Calculated properties

DFT-r2SCAN gives an O atom (bonded to 3 Ga; 2.80 Å from the defect) at an O vacancy (charge 0; the missing O was bonded to 1 In and 2 Ga; nearest metals Ga at 1.3 Å, In at 1.9 Å, Ga at 2.0 Å, Zn at 3.3 Å and Ga at 3.4 Å) in amorphous In-Ga-Zn-O (In:Ga:Zn = 1:4:1) (remark: not checked against measurements; a learned potential made the glass; with the core hole its sign may differ) an initial-state O 1s binding energy relative to the average for oxygen in the defect-free film of -0.40 eV and an initial-state O 1s core-level binding energy shift relative to the same atom in the defect-free structure of -0.19 eV.
HSE06 on r2SCAN geometries predicts that an O atom (bonded to 3 Ga at 1.85 to 1.91 Å) in amorphous In-Ga-Zn-O (In:Ga:Zn = 2:3:1) (defect-free, quenched sample 5) (remark: such values missed their lab check; a learned potential made the glass) has a C_Q(¹⁷O) of 5.10 MHz.
rev-vdW-DF2 predicts that the band of the Hf-O stretch of OH bonded to Hf and Zn (one mode per cell) at the reacting site after the step O-H* + HfCl4 → O-HfCl3* + HCl on (0001) facet of hexagonal wurtzite ZnO hydroxylated to 5.6 bridging OH sites per nm² (1.1 nm² cell) (remark: not checked against measurements; the slab has an unscreened polarization field; the product may have lower forms) has an IR intensity per cell from the dynamic dipole normal to the surface of 13 km/mol.
RPBE//rev-vdW-DF2 predicts that the C54-TiSi₂(111) surface step Si₂Cl₆(a) → SiCl₂SiCl₃(a) + Cl(a) (Si-terminated, 3.7 N(CH₃)₂/nm² preadsorbed) (1.36 nm² cell) (remark: the barrier may be too low, as DFT didn't follow the whole path; the reactant is unbound in this method, so this means little) has a forward barrier Ea,fwd, referenced to the adsorbed reactant of 1.04 eV.
r2SCAN+rVV10//rev-vdW-DF2 predicts that cyclo-CH₂CH₂CHCHCH adsorbed on the Si/Ti-terminated Ti₅Si₃(0001) surface (remark: the same calculation in rev-vdW-DF2 missed its lab check; run without spin, with rev-vdW-DF2's change with spin added; the program warned about an electronic state) has a formation energy relative to CH₄(g) and H₂(g) of 3.85 eV.
r2SCAN+rVV10 gives the reaction PH3(g) → PH2* + H* (dissociative adsorption; PH2 goes to the Ga atom and H to the N atom) at two bonded surface atoms (bare Ga and bare N) on clean GaN(112̄0) slab (1.14 nm² cell) a saddle-point distance R(P···Ga) of the bond formed in the reaction of 2.38 Å, a saddle-point distance R(H···N) of the bond formed in the reaction of 1.50 Å, a TS bond length of the scissile P-H bond of 1.64 Å and a lower bound on the magnitude of the TS imaginary frequency of 1265 cm-1.
LDA on r2SCAN+rVV10 geometries gives a free-standing slab model of the anatase (I41/amd) TiO₂ (101) surface containing 6 cation layers (2×1 cell, bare, doped with 2 Gd for Ti and 1 O vacancy per 39 Å² cell, dopants in the second cation layer) (remark: the same calculation in r2SCAN+rVV10 missed its lab check) a segregation energy relative to the film center (negative if favorable) of -0.193 eV per Gd.
HSE06 on r2SCAN geometries predicts that an In atom (bonded to 5 O; to 6 O without the defect; 2.30 Å from the defect) at interstitial H (charge -1; as a hydroxyl; nearest metals Ga at 2.3 Å, In at 2.3 Å, In at 2.6 Å, In at 2.9 Å and Ga at 2.9 Å) in amorphous In-Ga-Zn-O (In:Ga:Zn = 3:2:1) (remark: such values missed their lab check, which had only other elements; a learned potential made the glass; it may ionize in a larger cell; metals trap two of the electrons, and in HSE06 such forms are almost never as stable as charge +1) has a ¹¹⁵In NQCC (C_Q) of -223 MHz.
DFT-r2SCAN predicts that As on Ga's site next to Be on Ga's site in zinc-blende GaAs in F-43m (charge -1) has an average net Bader charge of 2 gallium atoms at a distance of 4.4 Å from the defect centre of 0.66 e, a net Bader charge of one arsenic atom located 4.4 Å from the centre of the defect of -0.58 e, an average net Bader charge of 2 gallium atoms at a distance of 5.2 Å from the defect centre of 0.66 e and a net Bader charge of one gallium atom located 5.9 Å from the centre of the defect of 0.66 e.
PBEsol on HSE06 geometries gives Ga on In's site next to N on O's site in bixbyite In2O3 in Ia-3 (charge +3, spin 1, on the In site with 6 O at a mean 2.19 Å, about C1 symmetry, nucleus: In with 6 O at 2.09 to 2.44 Å, 3.3 Å from the atom with the most spin) (remark: the ground state is unsure) a quadrupolar coupling constant CQ of ¹¹⁵In of 198 MHz and a spin density integrated over the atom's Voronoi cell of 0.011 electrons.
DFT-PBEsol predicts that the band of the symmetric N-H stretch of weakly hydrogen-bonded NH2 bonded to Si (2 modes per cell) at the reacting site after the step N-MoF5* + NH3 → N-MoF4(NH2)* + HF (earlier: MoF6 binds at N-H and loses F as HF; one surface proton had also moved) on β-Si₃N₄(0001) functionalized with NH₂ at 6.0/nm² and NH at 6.0/nm² (1.5 nm² cell) (remark: such values missed their lab check in r2SCAN+rVV10; the product may have lower forms) has a harmonic freq. (intensity-weighted avg.) of 3401 cm-1.
HISS gives the F_O defect in a-In-Zn-O (In/Zn = 1/3) (at an O site originally bonded to Zn at 1.99 Å, Zn at 2.02 Å, In at 2.13 Å, In at 2.30 Å) (remark: a learned potential made the glass; not checked against measurements; one site in one model; one of its charges may have a lower form; includes a lasting rearrangement of the glass) an Ec − ε(+/-) of -0.92 eV.
RPBE//rev-vdW-DF2 gives the reaction NiCl2* → NiCl* + Cl* on Al-terminated Ni2Al3(10-11) (remark: this method puts whole depositions too far uphill) a ΔEr (each adsorbed species calculated separately) of -0.29 eV.
binary-encounter-Bethe (BEB) theory on G0W0 levels//ωB97X-D3(BJ) gives gaseous Ru(CO)(PH3) (name: carbonyl(phosphine)ruthenium) (remark: not checked against measurements; a ground state's spin is unsure) a total electron impact ionisation cross-section at 8 eV of 0.340 Å², a total electron impact ionisation cross-section at 10 eV of 1.64 Å², a total electron impact ionisation cross-section at 12 eV of 2.94 Å², a total electron impact ionisation cross-section at 15 eV of 4.90 Å², a total electron impact ionisation cross-section at 20 eV of 8.42 Å² and a total electron impact ionisation cross-section at 30 eV of 12.9 Å².
r2SCAN+rVV10 predicts that the reaction O-H* + ZrCp(NMe2)3 → O-Zr(C5H5)(NMe2)2* + HNMe2 (first ligand exchange) on amorphous InGaZnO4 with 6.9 OH per nm² (1.16 nm² cell) (remark: one patch of a glass that a learned potential made) has a calculated E_LUMO − E_HOMO of the thin slab after the step (surface states counted, any volatile product removed) of 1.78 eV.
r2SCAN (VASP) predicts that S on Ag's site at the coherent twin boundary on (111) in cubic Ag (metallic silver) in No. 225 (remark: this method missed its lab check) has a change in fault energy per 1% of sites, estimated for a dilute random solid solution of -1.7 mJ/m².
LC-ωPBE-D3(BJ)/SMD//B3LYP-D4 predicts that the aqueous cleavage of the Si-B bond of SiH2(OH)-BH3⁻ (a cluster model of boron-doped silicon) by NH2O⁻ (3 further explicit waters, etchant at 1 mol/L, direct path with no adduct) (remark: this method missed its lab check; continuum solvation is poor at so high a charge) has a Gibbs free energy barrier at 25 °C (largest rise from the reactants or any preceding minimum) of 127.5 kJ mol⁻¹ and a log10 of the per-bond transition state theory rate in s⁻¹ at 25 °C in 1 M etchant of -9.5.
PBEsol on r2SCAN geometries predicts that dissolved Zn in trigonal Ta₂C (ditantalum carbide) in No. 164 (rich limits set by the pure elements or spontaneous vacancies, ignoring other compounds) (remark: not checked against measurements) has an equilibrium Ea for interstitial diffusion from the ground-state site, Ta-rich of 5.07 eV and an equilibrium Ea for interstitial diffusion from the ground-state site, C-rich of 6.07 eV.
DFT-HSE06 predicts that P42/nmc-phase ZrO₂ with 3.12% Y and 3.12% Gd cation substitution, compensated by vacancies on 1.56% of the O sites (stress-free, one quasi-random Zr30YGdO63 cell) (remark: not checked against measurements; 4f levels left out) has a calculated band gap (counting any defect levels) of 5.7 eV.
harmonic transition-state theory on r2SCAN+rVV10//rev-vdW-DF2 predicts that the reaction AlCpCl2* → AlCl2* + (Cp)* on Al/Rh-terminated RhAl(110) (remark: the same calculation in rev-vdW-DF2 missed its lab check on barriers; an adsorbate's ring lies on the surface, and has nearly left its metal) has a log10 of the rate constant of the forward reaction in s⁻¹ at 200 °C of 8.9, a log10 of the rate constant of the forward reaction in s⁻¹ at 300 °C of 9.7 and a log10 of the rate constant of the forward reaction in s⁻¹ at 400 °C of 10.2.
optB88-vdW//rev-vdW-DF2 gives the reaction CH3CH2I* → CH3CHI* + H* on Ir(111) precovered with 7.8 CO per nm² (1.03 nm² cell) (remark: the same calculation in rev-vdW-DF2 missed its lab check on clean surfaces' barriers; the layer rearranges into a higher form than its reference, and a lower one may exist; an adsorbed state may be short-lived; the barrier may be too high, as the path starts above the reactants' lowest state) an Ea of the reverse step, with the products adsorbed apart as the reference of 1.10 eV.
PBEsol ΔSCF on r2SCAN+rVV10 geometries predicts that a surface Si atom (bonded to 3 Si, and to Cl of the adsorbate; 0.2 Å above the adsorbate-free surface's top heavy atom) beside reacted SiMe3Cl (split into C3H9Si (on Si) and Cl (on Si)) on clean Si(111)(2×2), adatom–rest-atom model (coverage 0.65 per nm²) (remark: its lab check passed, but had no case like this; the real surface's full reconstruction is left out; other products may be lower) has a Si 2p3/2 core ionization energy (relative to the vacuum level of the surface with no adsorbate, calibrated using one experimental peak) of 105.14 eV and a Si 2p3/2 chemical shift referenced to the substrate's own Si 2p3/2 line of 0.91 eV.
DD-PBE0 on HSE06 geometries predicts that Ti on Si's site next to interstitial O in 4H-SiC in P63mc (4H polytype, charge +1, spin 1/2, on the quasi-cubic site of Si, about Cs symmetry, nucleus: C with 1 O at 1.37 Å, 2 Si at 1.84 Å and 1 Ti at 2.35 Å, with the most spin) has a ¹³C isotropic hyperfine parameter a_iso of 53.1 MHz, a dipolar part of the ¹³C hyperfine interaction, (A∥ − A_iso)/2 of 52.0 MHz and a spin density integrated over the atom's Voronoi cell of 0.520 electrons.
DFT-HSE06 gives the complex formed by Mg at the B position and a B-site vacancy in cubic BN (boron nitride) in No. 216 (charge -1, spin 1/2, about C1 symmetry, nucleus: B with 4 N at 1.51 to 1.58 Å, 1.51 Å from the atom with the most spin) (remark: the ground state is unsure; in a test radical the isotropic part was over 25% off the all-electron value) a smallest-magnitude ¹¹B A-tensor principal component of -13.1 MHz, a boron-11 HFC principal value (second largest in magnitude) of -20.7 MHz, a largest-magnitude principal value of the ¹¹B hyperfine tensor of -21.6 MHz and a part of the ¹¹B hyperfine constant a_iso due to core-electron spin polarization of 1.98 MHz.
RPBE//rev-vdW-DF2 gives Si₂H₆* → SiH₃SiH₂* + H* on Ni-precovered, Si-terminated NiSi₂(111) (15.6 Ni/nm²) (1.15 nm² cell) (remark: the surface itself rearranges; an adsorbate has partly split) a forward barrier Ea,fwd, referenced to the adsorbed reactant of 0.62 eV.
harmonic transition-state theory on RPBE//rev-vdW-DF2 predicts that the reaction NiCp(NO)* → Ni(cyclo[CCHCHCHCH])(NO)* + H* on Al/Ni-terminated NiAl(110) precovered with 22.4 Ni per nm² (0.94 nm² cell) (remark: the surface itself rearranges; the layer rearranges into a higher form than its reference, and a lower one may exist; an adsorbed state may be short-lived; may be too fast, as any rise to the separated fragments isn't counted) has a log10 of the rate constant of the forward reaction in s⁻¹ at 200 °C of 6.8, a log10 of the rate constant of the forward reaction in s⁻¹ at 300 °C of 7.9 and a log10 of the rate constant of the forward reaction in s⁻¹ at 400 °C of 8.7.
r2SCAN+rVV10 predicts that Zr-doped zinc-blende Zn₀.₆₇Mg₀.₃₃O (4.17% of cation sites) with 4.17% compensating cation vacancies (stress-free, one quasi-random Zn28Mg16Zr2O48 cell) (remark: not checked against measurements) has a cell parameter a of 4.543 Å.
DFT-HSE06 predicts that an O vacancy with 2 N in place of 2 O beside it near the interface of monoclinic HfO2(001) on amorphous SiO2 (0.2 Å into the monoclinic HfO2 from interface 1) (remark: one site in one model; the defect moves or rebonds away from this site; this method missed its lab check) has an isotropic HFCC (14N) of the atom with the largest spin population, charge state +1 of 53.1 MHz.
HSE06//r2SCAN+rVV10 gives the removal of one surface atom as SiBr3(g) on asymmetric-dimer Si₀.₅Ge₀.₅(100)-p(2×2) dosed from the pristine state to 13.1 adsorbed Br per nm² (1.23 nm² cell) (remark: not checked against measurements; a rebuilt layer, which a real surface needn't reach; an upper bound; one random arrangement of the alloy) a removal energy of the most easily removed site found, with surface species providing any ligands of 1.70 eV.
PBEsol on HSE06 geometries gives interstitial H in diamond-cubic Ge in Fd-3m (at the measured lattice, charge 0, spin 1/2, about D3d symmetry, nucleus: Ge with 4 Ge at 2.45 Å, 4.02 Å from the atom with the most spin, mean of 12 alike) (remark: this charge is never the stable one; probably depends on the cell's size) a spin density integrated over the atom's Voronoi cell of 0.004 electrons.
DFT-PBEsol gives the band of the Si-O stretch of OH bonded to Al and Si (one mode per cell) at the reacting site after the step O-SiMe3* + AlMe2(OiPr) → O-AlMe(OiPr)* + SiMe4 (earlier: SiMe3(NMe2) binds at O-H and loses NMe2 as HNMe2) on hydroxylated α-cristobalite SiO₂(101) (single silanols, 4.9 OH/nm²) (1.6 nm² cell) (remark: not checked against measurements; the product may have lower forms; less sure, as it couples to atoms that were held; rough, from few k-points) an integrated IR absorption intensity per cell, summed over both in-plane polarisations of 220 km/mol.
DFT-PBEsol gives Mg/W co-substituted wurtzite GaN with cation-site fractions of 12.5% Mg and 4.17% W (stress-free, one quasi-random Ga40Mg6W2N48 cell, single domain) (remark: not checked against measurements) an e33 of 0.94 C/m2, an e31 of -0.42 C/m2, an e15 of -0.26 C/m2 and an e31,f piezoelectric coefficient of a substrate-clamped film of -0.71 C/m2.